Crystal	Symmetry	Case	Functional	Result	expt.
tetragonal Mn$_3$Co$_4$Al (105) surface	I4/mmm	-	DFT (r2SCAN)	WF 4.05 eV	-
Bi8CoIn3Nb4O28	P2	-	DFT (r2SCAN)	net magnetization 0.00 μB per atom	-
triclinic N$_2$S$_4$O$_2$	P-1	-	r2SCAN+rVV10	calculated density 2.16 g/cm3; decomposition energy ΔE$_d$ (compound minus competing phases) 298 meV per atom; cohesive energy per atom 3.56 eV atom⁻¹	-
tetragonal ScSb$_2$	I4/mcm	-	DFT (r2SCAN)	modulus of rigidity (G) 21 GPa; elastic modulus 57 GPa	-
orthorhombic KFeO$_2$	Immm	-	r2SCAN+U	calculated density 3.17 g/cm3; decomposition energy ΔE$_d$ (compound minus competing phases) 126 meV per atom	-
triclinic Li$_3$Sb$_{17}$S$_{27}$	P1	-	an optimally tuned hybrid with spin-orbit coupling	calculated band-gap energy 1.40 eV	-
GaAl3O6	P-1	interstitial O	r2SCAN, against HSE06's band edges	acceptor ionization energy 3.07 eV; depth of the defect's deepest level from the nearer band edge 2.69 eV	-
trigonal BaMg$_2$P$_2$	P-3m1	-	a search for surface states (r2SCAN+rVV10)	calculated in-gap extent of unoccupied surface states below the bulk CBM 0.00 eV; calculated extent of occupied surface states into the band gap 0.00 eV; calculated combined extension of occupied and unoccupied surface states into the gap 0.00 eV	-
Hf4AuC2N	R-3m	interstitial F	DFT (r2SCAN)	binding energy of a single interstitial F atom 2.64 eV; relaxation volume of one F interstitial 8.4 Å^3; net cell magnetic moment change ΔM for one added F atom 0.00 μ_B	-
monoclinic MnZr$_{24}$W$_7$N$_{48}$	Cm	-	DFT (r2SCAN)	formation energy per atom -1.39 eV atom⁻¹	-
Ag2HgS3SeSn	Cm, #8	-	the study of doping limits (r2SCAN, against HSE06's band edges)	depth of the n-type pinning level below the bottom of the conduction band -0.099 eV; Fermi-level limit for hole doping, measured upward from the top of the valence band 0.26 eV	-
zinc-blende AlP	F-43m	start: r²SCAN	GW (G0W0 from r2SCAN)	calculated band-gap energy 2.68 eV	band gap 2.41 eV (zincblende, 300 K, indirect)
tetragonal Rb$_2$NiO$_2$ (110) surface	I4/mmm	-	DFT (r2SCAN)	ionisation energy 4.24 eV	-
rhombohedral La$_5$Zr$_3$N$_8$	R-3m	-	DFT (r2SCAN)	modulus of rigidity (G) 100 GPa; elastic modulus 252 GPa	-
trigonal ZrNb$_2$Te$_6$	P-31m	no spin	r2SCAN+D4	calculated density 6.76 g/cm3; density of states at the Fermi energy 0.634 per eV per atom	-
monoclinic Cu$_2$GeS$_3$	-	Cl interstitial (Cl$_{i}$)	the study of a defect in HSE06 (with r2SCAN's lattice and size correction)	donor level below the CBM (HSE06) 0.92 eV; defect acceptor ionization energy E$_A$ − E$_V$ calculated with HSE06 0.42 eV; deepest defect level from the nearest band edge (HSE06) 0.42 eV	-